DFT results

compound  space group  functional  one-dimensional rms displacement of Sc atoms at 298 K [Å]  one-dimensional rms displacement of P atoms at 298 K [Å]  one-dimensional rms displacement of S atoms at 298 K [Å]
ScP2S6  #146  r2SCAN+rVV10  0.118  0.109  0.129